At the r2SCAN level, TiNiCu in I4mm, No. 107 shows a quadrupole coupling size (Ni) of 9.86 MHz, a highest NQR line (Ni) of 4.93 MHz, a field gradient Vzz (Cu) of -1.68 ×10²¹ V/m², a field gradient's asymmetry (Cu) of 0.00, a quadrupole coupling size (Cu) of 8.93 MHz and a highest NQR line (Cu) of 4.46 MHz.

At the r2SCAN level, LiCmTiO4 in P4/nmm shows a quadrupole coupling size (Ti) of 17.7 MHz and a highest NQR line (Ti) of 3.79 MHz.

According to r²SCAN+U, Sr2YCu2CoO7 in Ima2 has a quadrupole coupling size (Co) of 82.1 MHz and a highest NQR line (Co) of 17.0 MHz.

At the r2SCAN level, BiGa₂Al(BO₃)₄ in C2, No. 5 shows a quadrupole coupling size (Ga) of 5.79 MHz, a highest NQR line (Ga) of 3.10 MHz, a field gradient Vzz (Al) of 0.39 ×10²¹ V/m², a field gradient's asymmetry (Al) of 0.09, a quadrupole coupling size (Al) of 1.38 MHz and a highest NQR line (Al) of 0.414 MHz.